DFT results

crystal & theory & remark & migration barrier of the pair of substitutional Cl and a vacancy on Cu sites (along [001]) [eV] & migration barrier of the pair of substitutional Cl and a vacancy on Cu sites (along [1-30]) [eV] & migration barrier of the Cl interstitial or interstitialcy (along [001]) [eV] & migration barrier of the Cl interstitial or interstitialcy (along [1-30]) [eV] \\
\hline
Cl diffusion along the Σ5 (310)[001] symmetric tilt grain boundary in fcc Cu & RPBE & the same calculation in r2SCAN missed its lab check & 0.97 & 1.22 & 0.55 & 0.90 \\